According to r2SCAN-L, Pd3Ir in P63/mmc (on the lattice of Pd3Co) has a calculated band gap of 0.0 eV.

According to HSE06+D3(BJ), trigonal W₂Ta₂S₇Te in P3m1, #156 has a calculated band gap of 0.0 eV.

According to M06-SX, Sr3Ag2Zn2As4 in P-3m1 (on the lattice of Sr3Ag2Zn2P4) has a calculated band gap of 0.0 eV.

According to evGW@r2SCAN, C14H16Cl2N2O6 in P-1 (at 1.5 GPa) has a calculated band gap of 4.6 eV.